Calculated properties

When gas-phase Ru(p-cymene)(TMM) + CH₃ ⟶ Ru(cyclo[C(CH(CH₃)₂)CHCHC(CH₂)CHCH])(TMM) + CH₄ (cymene: p-cymene, tmm: trimethylenemethane) is calculated with PW6B95-D3(BJ)//ωB97X-D3(BJ) (remark: the same calculation in ωB97M-V missed its lab check on transition metals' reaction enthalpies), the ΔHr(T = 298 K) is -66.5 kJ mol⁻¹. When the gas-phase protolysis SiH3N(CH3)2 + HN(CH3)2 → SiH2(N(CH3)2)2 + H2 is calculated with r²SCAN-D4//ωB97X-D3(BJ), the ΔHr(T = 298 K) is -63.5 kJ mol⁻¹. When the ligand-exchange pathway from WH₃F₃ + SiH₄ to WH₄F₂ + SiH₃F in the gas phase is calculated with CCSD(T)//ωB97X-D3(BJ) (remark: not checked against measurements), the ΔHr(T = 298 K) is -4.3 kJ mol⁻¹. When the gas-phase protolysis PtH3F3 + H2 → PtH4F2 + HF is calculated with r²SCAN-D4//ωB97X-D3(BJ) (remark: the same calculation in ωB97M-V missed its lab check on transition metals' reaction enthalpies; a species has a lower, rearranged form; strong spin-orbit coupling is left out; a species is a high-lying triplet, not what would really form), the ΔHr(T = 298 K) is -83.6 kJ mol⁻¹. When the homogeneous gas reaction in which Pt(CH₃)₂(CO)₂ oxidatively adds CH₃OH to afford PtH(CH₃O)(CH₃)₂(CO)₂ is calculated with PW6B95-D3(BJ)//ωB97X-D3(BJ) (remark: the same calculation in ωB97M-V missed its lab check on transition metals' reaction enthalpies; the path may end in a higher isomer of the product), the ΔHr(T = 298 K) is 136.3 kJ mol⁻¹. When the reaction of GeCl₂(OH)₂ with H₂O to form GeCl(OH)₃ and HCl in the gas phase is calculated with ωB97M-V//ωB97X-D3(BJ), the ΔHr(T = 298 K) is 24.0 kJ mol⁻¹, the reaction free energy ΔG at 100 °C and 1 bar is 23.8 kJ mol⁻¹, the reaction free energy ΔG at 200 °C and 1 bar is 23.6 kJ mol⁻¹, the reaction free energy ΔG at 300 °C and 1 bar is 23.3 kJ mol⁻¹ and the reaction free energy ΔG at 400 °C and 1 bar is 22.8 kJ mol⁻¹. We ran CCSD(T)//ωB97X-D3(BJ) on the reaction MoOF₄(g) + Si₂Cl₆(g) → MoO(SiCl₃)F₃(g) + SiCl₃F(g) (remark: not checked against measurements) and found that its ΔHr(T = 298 K) is -55.1 kJ mol⁻¹. When the ligand-exchange pathway from RhH(CO)₄ + Zn(C₂H₅)₂ to Rh(C₂H₅)(CO)₄ + ZnH(C₂H₅) in the gas phase is calculated with CCSD(T)//ωB97X-D3(BJ) (remark: not checked against measurements), the ΔHr(T = 298 K) is 44.3 kJ mol⁻¹. When the gas-phase protonolysis Nb(N(CH₃)₂)5 + N₂H₄ → Nb(N(CH₃)₂)4(NH₂NH) + HN(CH₃)₂ is calculated with PW6B95-D3(BJ)//ωB97X-D3(BJ) (remark: the same calculation in ωB97M-V missed its lab check on transition metals' reaction enthalpies), the ΔHr(T = 298 K) is -16.2 kJ mol⁻¹. We ran PW6B95-D3(BJ)//ωB97X-D3(BJ) on the abstraction reaction Si(OCH₃)₄ + CH₃ → Si(OCH₂)(OCH₃)₃ + CH₄ in the gas phase and found that its ΔHr(T = 298 K) is -38.9 kJ mol⁻¹. We ran PW6B95-D3(BJ)//ωB97X-D3(BJ) on the reaction of SiBr₂(OCH₃)₂ with CH₃OH to form SiBr(OCH₃)₃ and HBr in the gas phase and found that its ΔHr(T = 298 K) is -27.0 kJ mol⁻¹. When the gas-phase abstraction Rh(EtCp)(CO)2 + O → Rh(cyclo[C(CH2CH2)CHCHCHCH])(CO)2 + OH is calculated with r²SCAN-D4//ωB97X-D3(BJ) (remark: the same calculation in ωB97M-V missed its lab check on transition metals' reaction enthalpies), the ΔHr(T = 298 K) is -32.4 kJ mol⁻¹.